Simulation summary

compound	space group	system	theory	result
TiRb$_{2}$F$_{5}$	No. 71	-	DFT (PBEsol)	cell volume per atom 18 Å³ per atom
Zn$_{5}$Ag$_{4}$ (100)	No. 139	12.4 Å slab	DFT (PBEsol)	WF 4.2 eV